Calculated properties

compound, functional, remark, result
BiScO₃/LaAlₓIn₁₋ₓO₃ (x = 0.5) heterojunction on PrScO₃(001), a dielectric-dependent hybrid + spin-orbit coupling, this method failed a lab check: barrier for electrons, electron barrier from the first layer into the second 1.502 eV
amorphous SiZrO4 on GaSb, DFT-r2SCAN, a learned potential made the glass; this method failed its lab check, insulator density 3.390 g/cm³; insulator's optical permittivity 2.972
PdSb₂ on top of Si (111), r²SCAN with HSE06 band edges, this method failed its lab check, electron barrier 0.71 eV; hole barrier 0.41 eV
Co₂Si (001)/WSe₂ (0001) interface, r²SCAN+rVV10, this method failed a lab check: work of separation, work of separation 0.72 J/m²
a-Mg₂Nd₂O₅ deposited on GaAs, DFT-r2SCAN, a learned potential made the glass; this method failed its lab check, insulator density 5.400 g/cm³; insulator's optical permittivity 3.718
Ta₅Ge₃ (110)/AlSb (110) interface, r²SCAN+rVV10, this method failed a lab check: work of separation, work of separation 2.35 J/m²
HoAs (100)/Tb₂O₂Te (103) contact, r²SCAN+rVV10 with HSE06 band edges, this method failed a lab check: a barrier's change between two metals on one substrate; 4f levels left out, electron barrier 0.84 eV; hole barrier 0.93 eV
film of CuZn (110) on Al-terminated LiAlO₂ (101) (γ-LiAlO2 type), r²SCAN+rVV10 with HSE06 band edges, -, electron barrier 3.15 eV
TaS₂ on top of InAs (001), DFT-r2SCAN, -, interface energy 0.17 J/m²
film of Ni (111) on Y₂SiO₅ (−111) (X2 oxyorthosilicate type), r²SCAN+rVV10 with HSE06 band edges, -, electron barrier 3.28 eV
hexagonal Si₃N₄ (0001)/Ni (111) interface, r²SCAN+rVV10, this method missed its lab check, static permittivity of the film's bulk crystal along the normal 7.77; electronic permittivity of the film's bulk crystal along the normal 4.09
VRh₃ on top of α-Ga₂O₃ (0001), DFT-r2SCAN, -, interface energy 1.26 J/m²
CeO₂ (110) on top of LiC (101), r²SCAN+rVV10 with HSE06 band edges, -, valence offset (film less substrate) -0.36 eV; conduction offset (film less substrate) -1.52 eV
NbPt2 on AlGaN2(10-10), DFT-r2SCAN, -, interface energy 2.01 J/m²
P42/nmc ZrO2(001) on P4/mmm TiAl(110), r²SCAN+rVV10, an idealized interface; this method failed its lab check, inverse interface capacitance with relaxed ions -0.5 m²/F; added equivalent oxide thickness with relaxed ions -0.2 Å
YOF (0001)/Y₂GeO₅ (20-1) interface, r²SCAN+rVV10, -, work of separation 1.07 J/m²; shortest distance across 2.21 Å; interface dipole -0.43 eV
Ru (0001)/ZnSnAs₂ (110) interface, r²SCAN+rVV10, -, shortest distance across 2.37 Å; interface dipole 0.60 eV
film of Pb (111) on HfSiO₄ (100) (zircon type), r²SCAN+rVV10, this method failed a lab check: a work of adhesion's change between two substrates, work of separation 0.43 J/m²; work of adhesion (at most twice the metal's surface energy) 0.43 J/m²; contact angle 94 degrees
film of Sr (111) on LaOBr (001) (matlockite type), r²SCAN+rVV10 with HSE06 band edges, -, electron barrier 0.44 eV
Fd-3m YRh2(111) on F-43m InSb(111)A, r²SCAN+rVV10, this method failed a lab check: work of separation, work of separation 2.75 J/m²
B (11-20)/ZnSe (110) interface, r²SCAN+rVV10, -, work of separation 1.27 J/m²; shortest distance across 1.97 Å; interface dipole -1.04 eV
P42/mmc PtS(101) on R-3m CdCN2(01-12), r²SCAN+rVV10 with HSE06 band edges, -, valence offset (film less substrate) 0.88 eV; conduction offset (film less substrate) -1.15 eV
ErAs (100)/YPt₃ (100) interface, r²SCAN+rVV10, -, work of separation 3.22 J/m²; shortest distance across 2.73 Å; contact potential -1.23 eV
P4/mmm BaNb4O6(001) on Fm-3m LaN(100), r²SCAN+rVV10, this method failed a lab check: work of separation, work of separation 1.52 J/m²